First-principles data

At the PET-OMAD-S+D3(BJ) (machine-learned potential) level, CaPS$_{3}$ in R$\bar{3}$ shows a shear modulus (Hill average) of 16.49 GPa, a Young's modulus (Hill average) of 42.35 GPa, an elastic constant C11 of 81.84 GPa, an elastic constant C12 of 33.70 GPa, an elastic constant C13 of 15.04 GPa and an elastic constant C33 of 35.79 GPa.

At the TM level, La$_{2}$STe in R3m (remark: doubtful: it includes the strain energy of another functional's geometry) shows a formation energy of -2.0 eV/atom.

At the PBEsol level, Co2NiAl3 in C2/m (-3% biaxial strain in the (001) plane) shows a volume of 11 Å³/atom.

According to r2SCAN, the scandium aluminum nitride ScAl$_{5}$N$_{6}$ in P3m1 (+1.5% biaxial strain in the (0001) plane) has a strain normal to the (0001) plane of -1.040 %.

At the HSE03 level, Cs2ZnCl2F3 in Cmmm shows a volume of 24 Å³/atom.

At the r2SCAN level, Ge$_{3}$Si$_{6}$Sn in R3m (+1.2% biaxial strain in the (0001) plane) shows a calculated band gap of 0.3 eV.

At the r²SCAN+D3(BJ) level, Sn2ZrSe6 in R-3 (-2.4% biaxial strain in the (0001) plane) shows a strain normal to the (0001) plane of 1.682 %.

At the HSE06 level, AlAs$_{4}$B$_{3}$ in R3m shows a calculated smallest direct gap of 1.669 eV.

At the HSEsol+SOC level, F$_{6}$GeSr in R$\bar{3}$ (remark: without LO-TO splitting) shows a highest zone-center phonon of 666 cm-1.

At the r2SCAN level, the zinc hafnium oxide ZnHfO$_{3}$ in R$\bar{3}$ shows a mean electronic relative permittivity of 4.328, a long-wavelength refractive index (mean over directions) of 2.080 and a birefringence (extraordinary less ordinary index) of -0.121.

At the TASK level, AsGaInSb in P3m1 shows a calculated band gap of 0.0 eV.

At the HSE06+D3(BJ) level, AlTe in Fm-3m (remark: doubtful: it includes the strain energy of another functional's geometry) shows an energy relative to the R3m structure of 129.0 meV/atom.